Computed values

Task: estimate the DFT (r2SCAN) result for RaAlH5 (Pna21).
Answer: energy above hull (E_hull) 0.0 meV atom⁻¹, E_coh 2.80 eV atom⁻¹, mass per unit volume 4.88 g/cm^3 and formation energy E_f calculated with spin–orbit coupling (SOC) -0.412 eV atom⁻¹

Q: What does DFT (r2SCAN) give for BaCu2Si (P6_3/mmc)?
A: The distance between the nearest copper and silicon atoms is 2.43 Å and the distance between the nearest barium and copper atoms is 3.14 Å.

Q: What does DFT (r2SCAN) give for AgAl2Zn (R-3m)?
A: The distance between the nearest zinc and aluminum atoms is 2.70 Å and the distance between the nearest silver and aluminum atoms is 2.77 Å.

Task: estimate the DFT (r2SCAN) result for Ti3PtN (I4/mcm).
Answer: shear modulus of elasticity 94.6 GPa, modulus of elasticity 247 GPa, Poisson's ratio (μ) 0.31, mass per unit volume 8.61 g/cm^3, hydrostatic bulk modulus 211 GPa and A^U 0.25

Q: What does r²SCAN+rVV10 give for SrPdBi (I41md)?
A: The average atomic basin volume of strontium from Bader analysis is 20.5 Å³, the average atomic basin volume of palladium from Bader analysis is 28.7 Å³ and the average atomic basin volume of bismuth from Bader analysis is 35.9 Å³.

Q: What does DFT (r2SCAN) give for FeOs2Be3 (P63/mmc)?
A: The Fe 3d projected DOS at the Fermi level (states/eV per Fe atom) is 1.17 and the Os 5d projected DOS at the Fermi level (states/eV per Os atom) is 1.10.

Q: What does DFT (r2SCAN) give for AsLaO3 (R3m)?
A: The cell volume per atom is 20 Å³ per atom.

Task: estimate the hybrid DFT (HSE06) result for In2Se6Zn3 (P3m1).
Answer: calculated lowest direct bandgap 0.40 eV, calculated band gap including spin-orbit coupling 0.28 eV and calculated min. direct gap (incl. SOC) 0.28 eV

Task: estimate the DFT (r2SCAN) result for Ga6Sc5Zr (Cmmm).
Answer: volume-specific absorption cross-section σ_abs/V of a small sphere in H₂O (400–700 nm) 13 μm²/μm³ and volume-specific absorption cross-section σ_abs/V of a small sphere in H₂O (700–1350 nm) 3.8 μm²/μm³

Q: What does hybrid DFT (HSE06) give for RbPbVBr6 (C2)?
A: The maximum absolute local magnetic moment on V (atomic-sphere integration) is 1.85 μ_B.

Task: estimate the DFT (r2SCAN) result for Fe6GeIr (R-3m).
Answer: interband imaginary permittivity ε″ at 0.5 eV 61, interband imaginary permittivity ε″ at 0.75 eV 41, interband imaginary permittivity ε″ at 1 eV 47, interband imaginary permittivity ε″ at 1.25 eV 32, interband imaginary permittivity ε″ at 1.5 eV 28 and interband imaginary permittivity ε″ at 2 eV 22

Q: What does DFT (r2SCAN) give for O7Pb2Rb2Si2 (P-3m1)?
A: The cell volume per atom is 17 Å³ per atom.

Q: What does DFT (r2SCAN) give for SrMgZn (P4/nmm)?
A: The C11 is 44.5 GPa, the C12 is 25.0 GPa, the C13 is 24.0 GPa, the C33 is 38.1 GPa, the C44 is 22.4 GPa and the C66 is 24.5 GPa.

Task: estimate the DFT (r2SCAN) result for AgNiTi (I4mm).
Answer: ΔEf -0.2 eV atom⁻¹

Q: What does r²SCAN+rVV10 give for CeK2Sc2Se6 (C2/m)?
A: The hole effective mass along a is 0.65 m_e, the hole effective mass along the b axis is 0.92 m_e and the effective mass of holes along c* is 25 m_e.

Task: estimate the hybrid DFT (HSE06) result for Ni2O14P4Si (C2/c).
Answer: calculated Eg 5.8 eV